Computed values

CaSnTeO6 (P312); Meep, on r2SCAN with the gap of HSE06; efficiency of one zone of a flat lens at a wavelength of 633 nm 17.6 %
Sc2MoO6 (P321); Meep, on r2SCAN with the gap of HSE06; efficiency of one zone of a flat lens at a wavelength of 633 nm 51.1 %
wolframite InNbO4; Meep, on r2SCAN with the gap of HSE06; efficiency of one zone of a flat lens at a wavelength of 633 nm 36 %
TiMo(PO4)3 (R3c); Meep, on r2SCAN with the gap of HSE06; efficiency of one zone of a flat lens at a wavelength of 633 nm 12.5 %
Sc2GeTe4 (P2/m); Meep, on r2SCAN+rVV10 with the gap of HSE06; efficiency of one zone of a flat lens at a wavelength of 633 nm 9.7 %
BiGeTe3 (R-3); Meep, on r2SCAN+rVV10 with the gap of HSE06; efficiency of one zone of a flat lens at a wavelength of 633 nm 9.4 %
Cd3BeS4 (Pmn2_1); Meep, on r2SCAN+rVV10 with the gap of HSE06; efficiency of one zone of a flat lens at a wavelength of 633 nm 50.4 %
MgZrN2 (I4_1/amd); Meep, on r2SCAN with the gap of HSE06; efficiency of one zone of a flat lens at a wavelength of 633 nm 79.5 %
AgTaWO6 (R3); Meep, on r2SCAN+rVV10 with the gap of HSE06; efficiency of one zone of a flat lens at a wavelength of 633 nm 51.3 %
MgZn2Se3 (Cc); Meep, on r2SCAN with the gap of HSE06; efficiency of one zone of a flat lens at a wavelength of 633 nm 53.6 %
Cd3BeTe4 (I-42m); Meep, on r2SCAN+rVV10 with the gap of HSE06; efficiency of one zone of a flat lens at a wavelength of 633 nm 77.8 %
ordered In1.5Ga0.5O3 (Ia-3); Meep, on r2SCAN with the gap of HSE06; efficiency of one zone of a flat lens at a wavelength of 633 nm 26.5 %
Tl4As2O7 (P-3m1); Meep, on r2SCAN+rVV10 with the gap of HSE06; efficiency of one zone of a flat lens at a wavelength of 633 nm 40.5 %
Pb4La2O7 (P-1); Meep, on r2SCAN+rVV10 with the gap of HSE06; efficiency of one zone of a flat lens at a wavelength of 633 nm 48.4 %
10H-ZnS (P6_3mc); Meep, on r2SCAN with the gap of HSE06; efficiency of one zone of a flat lens at a wavelength of 633 nm 48.4 %
CuMg2AlSe4 (I-42m); Meep, on r2SCAN+rVV10 with the gap of HSE06; efficiency of one zone of a flat lens at a wavelength of 633 nm 49.1 %